| Compound | Symmetry | Case | Theory | Remark | E_vac − E_CBM [eV] |
|---|---|---|---|---|---|
| ScBiO3 | Pnma | (001) surface, 11.1 Å film | HSE06 hybrid DFT | - | 2.23 |
| PbCl2 | - | (001) film, about 9 Å thick, with F for the outermost Cl | DFT (PBEsol) | - | 2.65 |
| Ba2SeTe | R-3m | (11-20) surface, 19.0 Å film | r2SCAN meta-GGA | - | 2.27 |
| BiSeBr (bismuth selenobromide) | P63mc | atomically thin sheet, 2 layers thick | MS2 | doubtful | 5.19 |
| RhTeBr | C2/m | sheet, 1 layer | r2SCAN+D3(BJ)-ATM | - | 4.34 |
| Cs2Al2P2S | C2/m | (010) surface, 9.9 Å film | DFT-LDA | - | 2.36 |
| BaCrO4 (barium chromate) | Pnma | (100) surface, t_film = 13.5 Å | rMS-RPBEl | - | 2.67 |
| BiInSb2Se6 | Cm | sheet, 2 layers | rVV10 | doubtful | 5.03 |
| Hf2CN4 | P-3m1 | (10-11) surface, t_film = 8.5 Å | r2SCAN meta-GGA | - | 2.60 |
| Cu2SiS3 | Imm2 | (010) surface, t_film = 10.8 Å | DFT-LDA | - | 4.52 |
| ZrHfS2Te2 | - | atomically thin sheet | LAK | - | 4.79 |
| Al5NAs4 | Cm | (010) surface, 7.7 Å film | DFT-LDA | - | 4.08 |
| Sn2PbSSe2 | I4/mmm | (110) surface, t_film = 8.9 Å | HSE06 hybrid DFT | - | 3.46 |
| LiCsSeO4 | F-43m | (110) surface, t_film = 11.5 Å | DFT (PBEsol) | - | 2.53 |
| wolframite-type gallium tantalate | - | (001) surface, t_film = 9.9 Å | SCAN+rVV10 | - | 3.92 |
| TlAg2AsS4 | I222 | (010) surface, t_film = 10.1 Å | v2-sregTM | - | 4.15 |